Computed values

Q: What does DFT-HSE06 give for CrAc2H6 (space group Fm-3m)?
A: The computed smallest direct gap is 1.00 eV.

Task: estimate the r2SCAN+rVV10 result for InCsI2 (space group P4/mmm).
Answer: formation energy -1.11 eV atom⁻¹

Task: estimate the DFT-PBE result for IrTaSi (space group Pnma).
Answer: shear modulus μ 125.9 GPa and elastic modulus (E) 325 GPa

Task: estimate the r2SCAN+rVV10 result for ferric hydroxide (Fe(OH)3) (space group Pm).
Answer: maximum local magnetic moment 3.92 Bohr magnetons, saturation magnetization 0.00 T and energy of the lowest non-ferromagnetic order relative to the ferromagnetic state -128 meV per magnetic atom

Task: estimate the DFT-r2SCAN result for CePtSi (space group I41md).
Answer: formation energy -1.21 eV atom⁻¹

Q: What does DD-r2SCANH with spin-orbit coupling give for SrP (space group P-62m)?
A: The computed VBM–CBM gap is 1.45 eV.

Task: estimate the DFT-r2SCAN result for Y2LuAs3 (space group P-3m1).
Answer: volumetric mass density 6.64 g/cm³, energy relative to competing phases 2 meV per atom, cohesion energy 5.30 eV atom⁻¹ and total density of states (TDOS) at E_F 0.08 per eV per atom

Task: estimate the r2SCAN+U result for CoSrSiO5 (space group P-1).
Answer: formation energy -2.36 eV atom⁻¹

Task: estimate the r2SCAN+U result for TcNiO3 (space group P-1).
Answer: volumetric mass density 6.58 g/cm³ and energy relative to competing phases 28 meV per atom

Task: estimate the DFT-PBE result for HfCs2Te3 (space group C2/c).
Answer: computed smallest direct gap 1.08 eV

Task: estimate the DFT-PBE result for Zn2Ru2PrB (space group P4/mmm) (remark: 4f moments left out).
Answer: net spin moment 0.00 Bohr magnetons per atom

Q: What does r2SCAN+U give for FeKBO4 (space group C2)?
A: The formation energy is -1.97 eV atom⁻¹.